First-principles data

Calculations on Ag2S6Sc2Sn (010) in C2/m, no. 12 (film thickness 5.6 Å) with r²SCAN yield an ionization energy of 5.18 eV.
With LAK, we obtain for a free-standing 2D crystal of ordered W0.5Mo0.5S1.5Se0.5 in P2/m, no. 10 (1 monolayer) (remark: doubtful) an ionization energy of 5.61 eV.
Calculations on AsCuMg (11-20) in P3m1, no. 156 (film thickness 8.2 Å) with DFT-LDA yield an ionization energy of 4.27 eV.
With rVV10, we obtain for a free-standing 2D crystal of BiSiTe3 in R-3, no. 148 (1 monolayer) an ionization energy of 5.47 eV.
With r²SCAN, we obtain for CsI3Yb (001) in Pnma, no. 62 (film thickness 12.5 Å) an ionization energy of 3.58 eV.
Calculations on wurtzite boron phosphide (10-10) (film thickness 11.0 Å) with GGA-PBEsol yield an ionization energy of 4.99 eV.
With HSE12, we obtain for ordered Ge0.25Si0.75 (001) in Pmmn, no. 59 (10.9 Å slab, dangling bonds saturated with H) an ionization energy of 5.42 eV.
Calculations on N2SeZr2 (10-11) in P63/mmc, no. 194 (film thickness 9.2 Å) with r²SCAN yield an ionization energy of 5.90 eV.